Simulation summary

Q: What does r2SCAN give for a (3 2 1)-oriented surface of Be4Ge19Sr4 (I-43m) (remark: may be polar)?
A: The surface energy is 1.00 J/m2.

Q: What does r2SCAN give for Ba2H4LiLuO2 (P4/mmm)?
A: The energy of formation is -1.62 eV/atom.